Simulation summary

1. VNi3Se4 in Imm2: DFT (PBEsol) net magnetic moment μ 0.1 Bohr magnetons per atom
2. Fe$_3$Ir in P4/mmm, #123, +1.2% (001) biaxial strain: WC net magnetic moment μ 2.2 Bohr magnetons per atom